{"formula": "YInI₆", "sg": "C2, monoclinic", "xc": "r²SCAN + SOC", "spin-splitting energy ΔE (VB) [meV]": 0.00, "k-linear spin-splitting coefficient of the valence band [eV Å]": 0.14, "SOC-induced conduction-band spin splitting [meV]": 58}
{"formula": "In₃SiF₇", "sg": "Cm, monoclinic", "xc": "r²SCAN+rVV10", "conduction-band effective mass [mₑ]": 0.85}
{"formula": "Na₂CaThSe₄", "sg": "P2/m, monoclinic", "xc": "r²SCAN+rVV10", "volume [Å³/atom]": 26.6}
{"formula": "ZrSb", "sg": "P2₁3, cubic", "xc": "r2SCAN", "calculated band-gap energy (incl. SOC) [eV]": 0.00}
{"formula": "HgAl2Br8", "sg": "C2/m", "xc": "r²SCAN+rVV10 shifted to the HSE06 gap", "refractive index extrapolated to infinite wavelength": 1.89, "high-frequency relative permittivity": 3.58, "n at 589 nm": 1.96, "Δn(λ → ∞)": 0.073, "589 nm birefringence": 0.083, "Abbe number Vd": 18}
{"formula": "CsPH2", "sg": "Imm2", "xc": "r²SCAN+rVV10", "electron effective mass along c [mₑ]": 0.46, "electron effective mass me* along the a direction [mₑ]": 0.58, "electron effective mass along the b axis [mₑ]": 1.2}
{"formula": "Ba2Co(PO4)2", "sg": "P21/c", "xc": "r²SCAN+U", "net spin moment [μ_B/atom]": 0.00}
{"formula": "Sc₄Co₂NiIr", "sg": "R3̄m, rhombohedral", "xc": "r2SCAN", "reflectivity (450 nm) [%]": 44, "reflectivity (550 nm) [%]": 41, "reflectivity (633 nm) [%]": 48, "reflectivity (650 nm) [%]": 49}
{"formula": "trifluorophenylboronic acid (C₆H₄BF₃O₂)", "sg": "P2₁/c, monoclinic", "xc": "r²SCAN+rVV10", "calculated smallest direct gap [eV]": 4.39}
{"formula": "AlV₃O₉", "sg": "C2/c, monoclinic", "xc": "r²SCAN shifted to the HSE06 gap", "refractive index extrapolated to infinite wavelength": 2.01, "high-frequency relative permittivity": 4.03, "n at 589 nm": 2.09, "Δn(λ → ∞)": 0.040, "589 nm birefringence": 0.037, "Abbe number Vd": 17}
{"formula": "Bi₇Sb₃", "sg": "R3m, rhombohedral", "xc": "r²SCAN+rVV10", "ε′(633 nm)": -14, "imaginary permittivity ε″ at 633 nm": 48}
{"formula": "SrSiO3", "sg": "Pna21", "xc": "r²SCAN shifted to the HSE06 gap", "RI at 589 nm (along a)": 1.57, "refractive index along the b axis at 589 nm": 1.56, "nc(589 nm)": 1.54, "measured": "SrSiO3 (C2/c): refractive index 1.637 (at 589 nm, along c); SrSiO3 (hexagonal SrSiO3): refractive index 1.596 (single crystal, at 656.3 nm, in the basal plane)"}
{"formula": "Sc₅IrAl₄", "sg": "P4/mmm, tetragonal", "xc": "r2SCAN", "density of states at the Fermi level [per eV per atom]": 0.39}
{"formula": "C₁₆H₈F₄I₂N₂S", "sg": "C2/c, monoclinic", "xc": "r²SCAN+rVV10", "avg. Bader vol. (C) [Å^3]": 9.9, "avg. Bader vol. (H) [Å^3]": 6.3, "avg. Bader vol. (N) [Å^3]": 15.3, "avg. Bader vol. (S) [Å^3]": 26.1, "avg. Bader vol. (I) [Å^3]": 42.0, "avg. Bader vol. (F) [Å^3]": 15.2}
{"formula": "C₁₆H₁₇BrClNO₂", "sg": "P1̄, triclinic", "xc": "r²SCAN+rVV10", "E_form [eV atom⁻¹]": -0.16}
{"formula": "CsKSiOS2", "sg": "P-1", "xc": "r²SCAN+rVV10 shifted to the HSE06 gap", "refractive index extrapolated to infinite wavelength": 1.81, "high-frequency relative permittivity": 3.27, "n at 589 nm": 1.85, "Δn(λ → ∞)": 0.145, "589 nm birefringence": 0.164, "Abbe number Vd": 29}
{"formula": "KBeInCl₄", "sg": "P2₁/m, monoclinic", "xc": "r²SCAN+rVV10", "C11 [GPa]": 30.7, "C12 [GPa]": 7.2, "C13 [GPa]": 11.2, "C22 [GPa]": 39.5, "C23 [GPa]": 10.2, "C33 [GPa]": 32.7}
{"formula": "Hf₃PdAl₃", "sg": "Cmcm, orthorhombic", "xc": "r2SCAN", "plasma frequency [eV]": 3.93, "rms Fermi velocity ⟨v_F²⟩^(1/2) [×10⁵ m/s]": 4.68, "λ × ρ0 [×10⁻¹⁶ Ω m²]": 15.5, "minimum plasma frequency [eV]": 2.45, "maximum Drude plasma frequency [eV]": 5.68, "product of resistivity and electron mean free path along the most favourable axis [×10⁻¹⁶ Ω m²]": 7.60}
{"formula": "Ca₂CuZn", "sg": "P4/mmm, tetragonal", "xc": "r2SCAN", "ρλ along the worst axis [×10⁻¹⁶ Ω m²]": 10.1}
{"formula": "CsCeCo₂F₈", "sg": "R3̄, rhombohedral", "xc": "r²SCAN+U shifted to the HSE06 gap", "direct absorption onset at α = 1 μm⁻¹ [eV]": 4.29, "calculated absorption onset relative to the band gap [eV]": 0.31, "direct absorption onset at α = 10 μm⁻¹ [eV]": 8.65, "linear absorption coefficient (direct transitions, 589 nm) [per μm]": 0.00, "ideal solar cell efficiency η (thickness L = 0.5 μm, direct absorption) [%]": 0.0}
{"formula": "BaSrLa₄O₈", "sg": "Pmc2₁, orthorhombic", "xc": "r²SCAN shifted to the HSE06 gap", "RI at 589 nm (along a)": 2.04, "refractive index along the b axis at 589 nm": 2.03, "nc(589 nm)": 2.01}
{"formula": "K₂AgPuCl₈", "sg": "P1̄, triclinic", "xc": "r²SCAN+U", "zz component of the K electric-field-gradient tensor in its principal axis system [×10²¹ V/m²]": 1.30, "EFG asymmetry parameter η at the K site": 0.38, "magnitude of e²qQ/h at the K site [MHz]": 1.89, "maximum potassium nuclear quadrupole resonance (NQR) frequency [MHz]": 0.967, "zz component of the Ag electric-field-gradient tensor in its principal axis system [×10²¹ V/m²]": -5.21, "EFG asymmetry parameter η at the Ag site": 0.53}
{"formula": "CeGdZn₂As₂O₂", "sg": "P4mm, tetragonal", "xc": "r2SCAN", "NV (300 K) [cm⁻³]": 5.8e+20, "splitting between the top valence band and the next same-spin band [eV]": 0.82, "absolute energy difference between the majority- and minority-spin VBMs [eV]": 0.86}
{"formula": "C₂₂H₁₆CoN₁₄S₂", "sg": "P1̄, triclinic", "xc": "HSE06", "calculated energy gap [eV]": 3.46}